DFT results

PbGeGa2F10 [C2, monoclinic]; SevenNet-0 (machine-learned potential) (remark: doubtful: the cell and its end members may not have kept one structure); formation energy referenced to the C2/c phases of PbGaF5 and GeGaF5 11.71 meV per atom